## VPtTe₄ (space group P2/m), at 8 GPa
r2SCAN+rVV10 results
net moment: 0.30 μB per atom